Computed values

compound  space group  functional  largest local magnetic moment (spin contribution) [Bohr magnetons]
monoclinic TiNiLiO₄  C2/c, monoclinic  PBE+U  1.200
orthorhombic CrRb₇P₄  Pmn2₁, orthorhombic  DFT (PBE)  1.050